Calculated properties

Within PBEsol, ordered Sc0.8Al0.2N (space group C2/m) is found to have an incompressibility of 217 GPa.